Calculated properties

AgAu$_2$GeSr (Imm2); r2SCAN+D3(BJ)-ATM; volume 22 Å³ per atom
C40 Si$_2$Ti(0001) slab (P6$_2$22), film 4.4 angstroms in thickness; HSE06; density of states within about 0.2 eV of the Fermi level 0.475 states/eV per atom
CuHfIrSc(110) slab (F-43m), film 11.4 angstroms in thickness; SevenNet-0 (machine-learned potential); surface energy 1.2 J/m²
Ba$_2$I$_2$MgS$_2$(100) slab (I4/mmm), film 9.9 angstroms in thickness; HISS; theoretical band gap 4.0 eV
BaMg$_2$P$_2$ (I4/mmm), neutral Mg-on-P antisite (Mg$_{\mathrm{P}}$), 45-atom simulation cell, with respect to the elemental phases; r2SCAN; defect formation energy 4.6 eV
CGeSi$_8$(11-20) slab (R3m), film 5.6 angstroms in thickness; PBEsol; density of states within about 0.2 eV of the Fermi level 0.283 states/eV per atom
wolframite-type InVO4 (P2/c), C substituting for O (4-fold site), 1 in 32; PBEsol; substitution energy 5.9 eV
C$_2$NZr$_6$ (P4$_2$/mnm); PET-OMAD-S (machine-learned potential); energy of formation -0.9 eV per atom
O$_5$V$_2$ (P-1), As atom occupying a vanadium lattice site (As$_{\mathrm{V}}$) (5-fold site), sublattice concentration 1/8; rVV10; theoretical widest gap near the Fermi level 1.428 eV; theoretical gap between filled and empty levels 1.428 eV [experimental value: undoped O5V2 (Pmmn): band gap 2.2 eV (indirect)]
LaAuO (P4/nmm), (101) surface, 14.1 Å film; MACE-MPA-0+D3(BJ) (machine-learned potential); surface energy 1.1 J/m²
InSbSSe2 (P3m1); HSEsol; mean electron mass 0.16 electron masses
PtRhSi (F-43m), Zn atom occupying a Pt lattice site (Zn$_{\mathrm{Pt}}$), sublattice concentration 1/8; HSE06; density of states within about 0.4 eV of the Fermi level 0.208 states/eV per atom
Ca$_2$Cu$_3$Ge$_4$Zn (P-4m2); HISS; density of states within about 0.4 eV of the Fermi level 0.259 states/eV per atom
PbS$_2$Sn (P2$_1$/c), Al atom occupying a Pb lattice site (Al$_{\mathrm{Pb}}$), sublattice concentration 1/8; r2SCAN+rVV10; lattice constant a 5.930 Å; lattice constant b 11.55 Å; lattice constant c 5.919 Å; mean distance from the doped site to its 6 nearest neighbours 2.732 Å; change in volume per atom -0.478 %
As$_2$GaIn$_2$Sb (P1), neutral missing Sb atom (v$_{\mathrm{Sb}}$) (next to 1 Ga and 3 In), supercell size: 36 atoms; r2SCAN; mean outward shift of the defect site's first shell of neighbours -0.276 Å; largest shift of a host atom 0.712 Å
Ba$_2$Ga$_2$Pd (C2/m); TM; density of states within about 0.2 eV of the Fermi level 0.760 states/eV per atom